Simulation summary

Within r2SCAN+D3(BJ), the As(S) defect (site 3 of 3) in Sn2ZrS3Se3 in P3m1 (substitution level 1/12) is found to have a substitutional energy of 2.04 eV.
The P(B) defect (site 2 of 2) in NiCo5B2 in Pmn2_1 (substitution level 1/8) was studied in DFT (PBEsol), where its substitutional energy equals -0.32 eV.
Within DFT (PBEsol), the Se(P) defect in AlP in P4_2/mnm (substitution level 1/32) (remark: doubtful) is found to have a substitutional energy of 0.51 eV.
Within r2SCAN+D3(BJ), Sc substituting for Hf (4-fold site) in HfZrS3Te in P2/m (1 in 4) is found to have a substitutional energy of -0.20 eV.
The Ge(As) defect (site 1 of 2) in Al7P5As2 in R3m (substitution level 1/8) was studied in DFT-LDA (remark: doubtful: it includes the strain energy of another functional's geometry), where its substitutional energy equals 1.80 eV.
Within PET-MAD-S 1.6 (machine-learned potential), the Sn(Sb) defect in ordered In0.25Ga0.75P0.75Sb0.25 in Pmm2 (substitution level 1/4) is found to have a substitutional energy of 0.25 eV.
Within SOGGA11, Sb substituting for Ge (10-fold site) in HfTi3Ge2Si6 in C2 (1 in 6) (remark: doubtful: it includes the strain energy of another functional's geometry) is found to have a substitutional energy of 0.63 eV.
The Ag(Al) defect in AlMn in Pm-3m (substitution level 1/16) was studied in HSE06 hybrid DFT, where its substitutional energy equals 0.44 eV.
Zinc-site vanadium in chalcopyrite SnZnAs2 in I-42d (substitution level 1/8) was studied in r2SCAN meta-GGA, where its substitutional energy equals 0.85 eV.
The Ta(Zr) defect in W2ZrO8 in Pmn2_1 (substitution level 1/4) was studied in r2SCAN+rVV10, where its substitutional energy equals 2.81 eV.
The Y(Ti) defect in TiN (substitution level 1/16) was studied in PET-MAD-S 1.6 (machine-learned potential), where its substitutional energy equals 1.15 eV.
Within PET-OMat-S (machine-learned potential), Si substituting for Au in δ-AuSn in P63/mmc (1 in 16) is found to have a substitutional energy of 1.18 eV.
Within HSE06 hybrid DFT, the Sr(Ba) defect in BiAg2BaAs in P4/nmm (substitution level 1/8) is found to have a substitutional energy of 0.35 eV.
Within DFT (PBEsol), the Bi(Sn) defect (site 1 of 2) in ordered Ge1.5SnSi0.5N4 in Pm (substitution level 1/4) is found to have a substitutional energy of 3.12 eV.
Within DFT-LDA, the Pb(Sn) defect (site 2 of 2) in Sn3Pd12Ca in P4/mmm (substitution level 1/6) (remark: doubtful: it includes the strain energy of another functional's geometry) is found to have a substitutional energy of 0.97 eV.
As substituting for In in wurtzite InN in P63mc (1 in 24) was studied in r2SCAN meta-GGA, where its substitutional energy equals 2.04 eV.
The Ca(Nb) defect in D022 Pd3Nb (substitution level 1/9) was studied in DFT (PBEsol), where its substitutional energy equals -0.05 eV.
The Hg(Zn) defect in InZnLaMg in F-43m (substitution level 1/8) was studied in PET-OMAD-S (machine-learned potential), where its substitutional energy equals -0.60 eV.
The In(Ga) defect (site 1 of 3) in Al3Ga3AsSb5 in Pm (substitution level 1/6) was studied in DFT-LDA (remark: doubtful: it includes the strain energy of another functional's geometry), where its substitutional energy equals 0.12 eV.
Within DFT (PBEsol), the Ge(Si) defect (site 4 of 6) in Si11C in P-4m2 (substitution level 1/44) is found to have a substitutional energy of 0.09 eV.
The Ag(Al) defect in rhombohedral AlBiO3 in R3c (substitution level 1/8) was studied in HSE06 hybrid DFT, where its substitutional energy equals 10.17 eV.
Within WC, Re substituting for Li in LiNbO2 in P63/mmc (1 in 8) (remark: doubtful: it includes the strain energy of another functional's geometry) is found to have a substitutional energy of 9.07 eV.
Within DFT-LDA, the K(Ce) defect in ceria (CeO2) in Fm-3m (substitution level 1/8) (remark: doubtful: it includes the strain energy of another functional's geometry) is found to have a substitutional energy of 12.41 eV.
The Sb(Te) defect (next to 2 Ba and 2 La) in La2BaTe4 in Cmcm (substitution level 1/16) was studied in DFT (PBEsol), where its substitutional energy equals 2.25 eV.